optB88-vdW gives Hf3Ru2Ir (P4/mmm) (remark: doubtful: it includes the strain energy of another functional's geometry) an enthalpy of formation of -0.87 eV atom⁻¹. DFT-r2SCAN predicts that Ag4BaPd2Sr (Amm2) (periodic 1/1 multilayer) has an enthalpy of formation of -0.31 eV atom⁻¹.